* a-HfO2 with an OH site density of 6.7 sites/nm², reaction [I]* + HfCp(NMe2)3 → NMe2* + [I]Hf(C5H5)(NMe2)2 (HfCp(NMe2)3 = (cyclopentadienyl)tris(dimethylamido)hafnium) at a full inhibitor layer of iodoethane (bound by EtI → C2H5* + I*; 1.7 per nm²), supercell area of 1.19 nm²: HSE06-D3(BJ)//r2SCAN+rVV10 (remark: not checked against measurements; one patch of a glass that a learned potential made; other bonds change too) ΔE, separated reactants → separated products -0.76 eV
* amorphous SiO2 with 4.1 OH per nm², O atom (in C3H9O3Si; bonded to C and Si; one of 2 alike) of the adsorbed product of the step O-H* + SiPh(OMe)3 → O-Si(OMe)3* + C6H6, coverage 0.69 per nm²: PBEsol ΔSCF on r2SCAN+rVV10 geometries (remark: not checked against measurements; one small patch, and a learned potential made the glass; the surface is metastable, as it has a lower form; the product may have lower forms) core-level O 1s binding-energy shift (relative to O bonded to C and Si in gaseous SiPh(OMe)3) 0.32 eV
* underdense amorphous InGaZnO4 of density 5.53 g/cm³, O atom (bonded to 1 Ga and 3 Zn; 3.95 Å from the defect) at an O vacancy (charge 0; the missing O was bonded to 1 In, 1 Ga and 1 Zn; nearest metals Ga at 1.5 Å, Zn at 1.7 Å, In at 2.1 Å, Ga at 2.8 Å and Ga at 3.3 Å): r2SCAN (remark: such values missed their lab check; a learned potential made the glass) oxygen-17 quadrupolar coupling C_Q -3.97 MHz, quadrupolar asymmetry 0.59
* α-Al2O3 (space group R-3c), Sb on Al's site: G0W0 from r2SCAN + r2SCAN relaxation energies (remark: the host's gap may be too narrow; not converged with the cell's size; not checked against measurements) charge-state transition level (+2/0) referenced to the VBM 4.88 eV